{"formula": "inward diffusion of F at the Si-terminated hexagonal MoSi2(10-11) surface", "case": "the most weakly bound atom of an adsorbed layer of 9.8 F atoms/nm² (7 per cell), with the others left on the surface, from its most stable site on the surface to that up to 2.15 Å deep", "xc": "rev-vdW-DF2", "remark": "not checked against measurements; metastable, as a structure with a displaced host atom lies lower; a whole plane shifted sideways, so it may depend on the slab's size; the saddle leads to a state with another adatom moved; not the effective barrier, as the route passes a lower minimum that would trap the atom", "energy of the saddle point relative to the starting site (without zero-point energy) [eV]": 3.90}
{"formula": "inward diffusion of O at the Si-terminated (021) facet of C49-TiSi₂", "case": "axes a < c < b, the most weakly bound atom of an adsorbed layer of 9.8 O atoms/nm² (8 per cell), with the others left on the surface, from its most stable site on the surface to that up to 2.37 Å deep", "xc": "RPBE on rescaled rev-vdW-DF2 geometries", "remark": "not checked against measurements; the real surface would probably be partly covered by its own adatoms; the layer reconstructs the surface, and other reconstructions may be lower; the highest saddle may be that of a move along the surface; not the effective barrier, as the route passes a lower minimum that would trap the atom", "energy of the saddle point relative to the starting site (without zero-point energy) [eV]": 1.11}
{"formula": "migration of the H atom deeper into Ir at its (111) surface", "case": "the most weakly bound atom of an adsorbed layer of 10.3 H atoms/nm² (6 per cell), with the others left on the surface, from its most stable site up to 2.15 Å deep to that 2.15 to 4.3 Å deep", "xc": "r2SCAN+rVV10 on rescaled rev-vdW-DF2 geometries", "remark": "not checked against measurements; metastable, as a structure with another adatom moved lies lower; not the effective barrier, as the route passes a lower minimum that would trap the atom", "energy of the saddle point relative to the starting site (without zero-point energy) [eV]": 0.30}